Simulation summary

Calculations on an O atom (bonded to 3 Ga; to 3 Ga and 1 Zn without the defect; 1.96 Å from the defect) at an O vacancy (charge +2; the missing O was bonded to 1 In, 1 Ga and 1 Zn; nearest metals Zn at 2.0 Å, Ga at 2.3 Å, In at 2.5 Å, Ga at 3.1 Å and Ga at 3.3 Å) in glassy InGaZnO4 with HSE06 on r²SCAN geometries (remark: such values missed their lab check; a learned potential made the glass) yield a ¹⁷O NMR quadrupolar coupling parameter C_Q of 3.79 MHz.